[r²SCAN] Ba5Sr4Mg (P4/mmm), (110) surface, 6.1 Å film: density of states within about 0.2 eV of the Fermi level = 1.219 states/eV per atom
[OFR2] TaV2 Laves phase (Fd-3m, cubic): density of states within about 0.4 eV of the Fermi level = 1.425 states/eV per atom
[r²SCAN] Cl6NbRb2 (Fm-3m, cubic), neutral He interstitial (He(i)), 36-atom supercell, elemental reference states: defect formation energy = 0.31 eV
[mBEEF] palladium monotelluride (R3m, rhombohedral), (11-20) surface, 22.1 Å thin film (remark: doubtful: it includes the strain energy of another functional's geometry): surface energy = 0.38 J/m2